Simulation summary

Compound	Symmetry	Method	Remark	Result
antiperovskite Ni3GaC	-	SOGGA	-	DOS near EF (about ±0.2 eV) 0.438 states/eV per atom; Hill-averaged shear modulus GH 76.93 GPa; aggregate Young's modulus Y (VRH) 207.6 GPa; C11 415.1 GPa; C12 136.2 GPa; C44 50.50 GPa
bismuth ruthenium iron oxide (Bi3RuFe2O9)	C2/m	DFT (PBEsol)	doubtful	cell volume per atom 11.7 Å3/atom
tantalum thallium sulfide (Ta3Tl2S6)	R32	HSE06 hybrid DFT	-	cell volume per atom 21.6 Å3/atom
cesium palladium mercury chloride (Cs2PdHg2Cl8)	C2/m	rVV10	without LO-TO splitting	highest-frequency Γ mode without LO–TO splitting 312 1/cm